Calculated properties

| Formula | System | Method | Remark | Adsorption energy (negative if bound) [eV] |
|---|---|---|---|---|
| benzene adsorbed on α-quartz SiO2(0001) with 9.7 geminal silanols per nm² | coverage 0.70 per nm², intact | HSE06-D3//r2SCAN+rVV10 | the same calculation in r2SCAN+rVV10 missed its lab check | -0.37 |